According to r2SCAN meta-GGA, an O atom (bonded to 2 In and 2 Ga; 3.42 Å from the defect) at an O vacancy with one H 5.5 Å away (charge +1; as H on metal; the missing O was bonded to 1 In and 2 Ga; the metals nearest to the vacant site are Ga at 1.8 Å, Ga at 2.1 Å, In at 2.3 Å, Ga at 2.8 Å and Ga at 3.3 Å) in amorphous In-Ga-Zn oxide (In:Ga:Zn = 2:3:1) (remark: not checked against measurements; a learned potential made the glass; without the cell's charged background, about 0.2 eV higher per unit of positive charge; with the core hole its sign may differ) has an initial-state O 1s core-level binding energy shift relative to the O average in the defect-free film of -0.06 eV and an O 1s binding energy shift in the initial-state approximation, relative to the same atom without the defect of -0.14 eV.

According to r2SCAN ΔSCF on r2SCAN+rVV10 geometries, an O atom (bonded to 2 H, and to Zn of the surface; donating 2 H bonds to O) of intact adsorbed H2O on hydroxylated wurtzite ZnO(0001), with 5.6 bridging OH per nm² (coverage 0.92 per nm²) (remark: not checked against measurements; the slab has an unscreened polarization field; a bond of the surface opens) has a XPS chemical shift of O 1s vs. O bonded to 2 H in H₂O(g) of -4.50 eV, an initial-state component of the O 1s binding energy shift with respect to O coordinated by 2 H atoms in gaseous H₂O of -1.63 eV and a final-state contribution to the O 1s core-level shift relative to O bonded to 2 H in gas-phase H₂O of -2.87 eV.

According to rev-vdW-DF2, Ru(dmpd)2 adsorbed on Ru(0001) precovered with 5.0 H per nm² (1.59 nm² cell, dmpd: 2,4-dimethylpentadienyl) (remark: this method missed its lab check on clean surfaces; the search may have missed a lower arrangement of the layer) has an adsorption energy ΔE_ads (exothermic negative) of -1.33 eV and a ΔE_ads relative to the clean surface (positive = weaker adsorption) of 0.12 eV.

According to CCSD(T)//ωB97X-D3(BJ), gas-phase silyl group transfer between HfI₄ and SiH₂Cl₂ producing Hf(SiHCl₂)I₃ and HI (remark: not checked against measurements; the saddle lies below the separated products; its basis overbinds saddles with such heavy atoms, so the barrier is probably too low) has a singlet TS enthalpy relative to isolated reactants (T = 298 K) of 175.9 kJ mol⁻¹.

At the r2SCAN meta-GGA level, one impact of a neutral 5 eV Cl atom on Si(100)-(2×1) surface with all dimers doubly occupied by Cl (one per dimer atom) (incident along the normal, on a line that passes 1.91 Å from Si 1.2 Å below the top and 0.14 Å from Si 2.5 Å below the top, slab at 0 K, at the moment of the greatest force on the projectile) (remark: not checked against measurements; one trajectory, not a mean) shows an E_pot relative to the resting slab plus the isolated projectile of 2.38 eV.

At the PBEsol on r2SCAN geometries level, indium diffusion via vacancies in MoP (molybdenum monophosphide) [P6̄m2] (on P's site, paired with a vacancy of P) (remark: the same calculation in r2SCAN missed its lab check) shows a Q at fixed vacancy concentration of 1.88 eV.

At the r2SCAN meta-GGA level, O on N's site next to Sc on Al's site in wurtzite AlN [P63mc] (charge -1, atom: Sc with 3 N at 2.06 to 2.21 Å and 1 O at 2.08 Å, part of the defect) shows a ground-state partial charge on scandium from Bader analysis of 1.73 e.

According to BEEF-vdW on rev-vdW-DF2 geometries, an ordered monolayer of the thiol C7H8S (R-SH → RS* + H*, R = benzyl, H* on a surface anion) on clean (101) facet of anatase-phase TiO₂ (remark: this kind of calculation missed its lab check; at one density or more, protons moved, so the layer isn't quite the equation's product) has a grafting density σ with minimum energy per molecule (σ = 2.58, 3.45 or 5.17) of 2.58 molecules/nm².

At the harmonic transition-state theory on rev-vdW-DF2 level, the reaction Ni(dmap)2* → Ni(CH3N(CH3)CH2C(CH3)O)(dmap)* + H* on Al-terminated Ni2Al3(10-11) (dmap: 1-dimethylamino-2-propoxide) (remark: this method missed its lab check on barriers) shows a log10 of the forward rate coefficient in s⁻¹ at 200 °C of 0.5, a log10 of the forward rate coefficient in s⁻¹ at 300 °C of 2.9, a log10 of the forward rate coefficient in s⁻¹ at 400 °C of 4.5 and a log10 of the reactive sticking probability at 300 °C of 0.0.

According to TASK on r2SCAN geometries, Zn₂SnO₄ (P₄₁₂₂), with 25% of Sn replaced by Sb (3.1 × 10^21 cm^-3) (periodic array of neutral dopants, at the undoped r2SCAN lattice, no spin-orbit coupling) (remark: not checked against measurements) has a calculated band gap of the pristine host of 2.893 eV.

At the HSE06 on r2SCAN geometries level, an O atom (bonded to 2 In and 2 Zn; 2.75 Å from the defect) at an O vacancy holding one H (charge -1; as H on metal; the missing O was bonded to 3 In and 1 Zn; nearest metals In at 1.6 Å, In at 2.0 Å, Zn at 2.3 Å, In at 2.7 Å and In at 3.6 Å) in amorphous In-Zn mixed oxide with a molar In-to-Zn ratio of 1:3 (remark: such values missed their lab check; a learned potential made the glass; it may ionize in a larger cell; metals trap two of the electrons, and in HSE06 such forms are almost never as stable as charge +1) shows a ¹⁷O quadrupole coupling constant (C_Q) of -2.22 MHz.

At the PBEsol ΔSCF on r2SCAN+rVV10 geometries level, an N atom (in C11H24N3Zr; bonded to 2 C and Zr; one of 2 alike) of reacted ZrCp(NMe2)3 (turned into C11H24N3Zr (with H from the slab, on O)) on (OH + H)/Si₀.₅Ge₀.₅(100) (Si–OH and Ge–H on each dimer, alternate sides of the row) (coverage 0.82 per nm²) (remark: its lab check passed, but had no case like this; one random arrangement of the alloy; other products may be lower) shows an E_B(N 1s) (adsorbate-free surface E_vac = 0, calibrated to one experimental line) of 401.90 eV.